Computed values

Compound & Symmetry & Case & Functional & Remark & Result \\
\hline
(0001)-oriented rhombohedral Tb$_{4}$HgS$_{2}$ surface & R-3m & - & r2SCAN meta-GGA & on (0001), with the saddle 0.33 eV below the gas & NH$_{3}$ dissociation barrier starting from the gas-phase molecule at the r2SCAN level 0.00 eV \\
Li6Si & R-3m & (01-12) surface & r2SCAN meta-GGA & - & E$_{surf}$ 0.60 J/m² \\